First-principles data

Within DFT-HSE06, W on Ga's site with added H near the interface of amorphous SiO2 on amorphous InGaZnO4 (2.7 Å into the amorphous InGaZnO4 from interface 1) (remark: one site in one model; includes a wider rearrangement of the stack; an unsure charge correction; the passivant doesn't stay bonded at the defect; its depth differs with its charge; not checked against measurements) is found to have a passivation reaction energy at the midgap Fermi level of amorphous InGaZnO4, chemical potential set by H2 molecules (negative if exothermic) of -1.82 eV.
defect complex of Sn_Ga and H near the interface of amorphous Al2O3 on amorphous InGaZnO4 (a-InGaZnO4 side of interface 1, d = 6.9 Å) was studied in DFT-HSE06 (remark: one site in one model; includes a wider rearrangement of the stack; not checked against measurements), where its passivation reaction energy at the midgap Fermi level of amorphous InGaZnO4, chemical potential set by H2 molecules (negative if exothermic) equals -2.25 eV.
Within HISS, Al on Si's site with added H near the interface of nitrided SiO2 on the polar faces of 4H-SiC (3.1 Å into the 4H-SiC from interface 1, the Si face, (0001), of 4H-SiC against nitrided SiO2) (remark: one site in one model; not checked against measurements) is found to have a reaction energy of defect passivation against molecular H2, with the Fermi level half the band gap above the 4H-SiC valence band edge (positive if endothermic, negative if exothermic) of 0.28 eV.
Within DFT-r2SCAN, Ge substituting for In, with extra H, close to the interface of amorphous Al2O3 with bixbyite-type In2O3(001) (in bixbyite In2O3, 3.7 Å from interface 1) (remark: one site in one model; not checked against measurements) is found to have a passivation reaction energy with respect to H2 molecules, with the Fermi level at midgap of bixbyite In2O3 (negative = exothermic) of -0.79 eV.
Within DFT-r2SCAN, Si on Ga's site with added H near the interface of amorphous HfO2 on amorphous InGa3Zn2O8 (3.0 Å into the amorphous InGa3Zn2O8 from interface 1) (remark: one site in one model; not checked against measurements) is found to have a passivation reaction energy at the midgap Fermi level of amorphous InGa3Zn2O8, chemical potential set by H2 molecules (negative if exothermic) of -1.75 eV.